HSE06 gives the (0001) surface of Co2Ga2Sn (P-3m1) (9.7 Å film) a computed VBM–CBM gap of 0.0 eV.